r2SCAN on r2SCAN+rVV10 geometries run on hydroxyl-covered monoclinic HfO₂(1̄11) with OH densities of 2.3 nm⁻² (terminal) and 2.3 nm⁻² (bridging), O atom (bonded to C, and to Hf of the surface; one of 3 alike) of intact adsorbed dicobalt hexacarbonyl tert-butylacetylene, adsorption density 0.76 nm⁻² finished: ground-state partial charge on O from Bader analysis = -1.20 e, highest minus lowest initial-state O 1s core-level shift (CLS) among like atoms = 0.19 eV
r2SCAN on r2SCAN+rVV10 geometries run on clean a-Al₂O₃ slab, surface O atom (bonded to 2 Al, and to Al of the adsorbate; 0.2 Å above the adsorbate-free surface's top heavy atom) beside intact adsorbed AlCl3, adsorption density 0.90 nm⁻² (remark: one small patch, and a learned potential made the glass; partly dissociated, with a bond stretched by over 18%; a bond of the surface opens) finished: ground-state partial charge on O from Bader analysis = -1.65 e, atoms-in-molecules (AIM) charge on O with the core vacancy present and its charge counted = -0.93 e